DFT results

HfSTe (P3m1), sheet, 5 layers by LDA => N(E) within ~0.2 eV of E_F 0.229 states/eV per atom